compound; symmetry; system; theory; local spin population from Voronoi analysis [electrons]
m-HfO2; -; Al_Hf–Nb_Hf center, charge -1, spin 1/2, about C1 symmetry, nucleus: Hf with 7 O at 2.03 to 2.25 Å, 3.38 Å from the atom with the most spin; r2SCAN on HSE06 geometries; 0.006
4H-SiC; P63mc, hexagonal; Be_Si–Sc_Si center, 4H polytype, charge -2, spin 1/2, on the hexagonal site of Si and the quasi-cubic site of Si, about Cs symmetry, nucleus: Sc with 5 C at 2.10 to 2.79 Å, part of the defect, 2.11 Å from the atom with the most spin; PBEsol on HSE06 geometries; 0.101